Computed values

formula; symmetry; system; theory; remark; result
C6H8N2O2; P21/c; -; DFT (LDA); doubtful: it relaxed to a cell whose proportions differ from the given one's by over 8%; directionally averaged hole effective mass (harmonic mean) 2.483 mₑ
Bi2 O7 Si2; C2/m, #12; biaxially strained by +1% in the (001) plane, cell otherwise fixed; DFT (LDA); -; directionally averaged hole effective mass (harmonic mean) 0.869 mₑ
Ba3 Cu2 O5 S2 Sc2; I4/mmm, #139; +0.5% equibiaxial strain in (110); DFT (PBEsol); -; "directionally averaged hole effective mass (harmonic mean) 1.164 mₑ; E(ε) − E(0) 0.345 meV/atom; average in-plane stress (σ_xx + σ_yy)/2 (tensile > 0) 0.870 GPa"
Ba1 Cl1 S1; C2/m, #12; -; hybrid DFT (HSE06); doubtful; directionally averaged hole effective mass (harmonic mean) 3.075 mₑ
I1 K1 Ni1 O6; P312, #149; ε_[0001] = +2.4%, uniaxial; DFT (r2SCAN); doubtful; directionally averaged hole effective mass (harmonic mean) 4.427 mₑ
C6H2Br2N2O; P212121, #19; at p = 1 GPa; r²SCAN+D3(BJ); doubtful: two programs disagree under rVV10; directionally averaged hole effective mass (harmonic mean) 5.369 mₑ
Bi2Si3O9; P63/m; -2.4% uniaxial strain along [1-100]; DFT (r2SCAN); -; "directionally averaged hole effective mass (harmonic mean) 1.908 mₑ; E(ε) − E(0) 3.513 meV/atom; uniaxial stress (tension positive) -3.227 GPa"
Mg2 O6 P1 Sb1; Cmcm, #63; -; DFT (r2SCAN); -; directionally averaged hole effective mass (harmonic mean) 2.440 mₑ
Ag1 Cl3 Mg1; R-3, #148; -; DFT (PBEsol); doubtful; directionally averaged hole effective mass (harmonic mean) 1.889 mₑ
rhombohedral LaAlO3; R-3c, #167; [1-100]–[11-20] shear strain: +1.2%; DFT (PBEsol); doubtful; directionally averaged hole effective mass (harmonic mean) 1.477 mₑ
Al2 Ga1 P3; Cc, #9; ε_[100] = -1%, uniaxial; EV93; -; directionally averaged hole effective mass (harmonic mean) 0.377 mₑ
InAlO3; R3c; -; DFT (PBEsol); -; "directionally averaged hole effective mass (harmonic mean) 2.712 mₑ; Hill shear modulus 101.3 GPa; E_VRH 256.2 GPa; C11 375.1 GPa; C12 155.4 GPa"
C1 N2 Zn1; P63/mmc, #194; -; hybrid DFT (HSE06); doubtful; directionally averaged hole effective mass (harmonic mean) 0.897 mₑ
CsCdCO3H; P-6m2, #187; -; DFT (PBEsol); doubtful; directionally averaged hole effective mass (harmonic mean) 3.563 mₑ
Cs4 Ni1 Pt1 Se4; Cm, #8; -; DFT (PBEsol); -; directionally averaged hole effective mass (harmonic mean) 1.917 mₑ
Cd1 Hg1 Se5 Zn3; Imm2, #44; -; DFT (PBEsol); -; directionally averaged hole effective mass (harmonic mean) 0.119 mₑ